Simulation summary

[r²SCAN+rVV10] clean (111) surface of Rh, reaction Ta(NMe2)5 → Ta(NMe2)4* + NMe2* (dissociative adsorption), 0.99 nm² cell (remark: crowded by its periodic images; r2SCAN+rVV10's magnetism here may be an artefact): Ta-N distance at the transition state (a bond that the reaction breaks) = 2.93 Å, lower bound on the transition state's imaginary frequency = 30 cm-1